Computed values

Q: What does HSE06 hybrid DFT give for RbTeF6 (R-3m, rhombohedral)?
A: The sizes of the largest moments within atomic spheres (Te) is 0.15 μB and the sizes of the largest moments within atomic spheres (F) is 0.12 μB.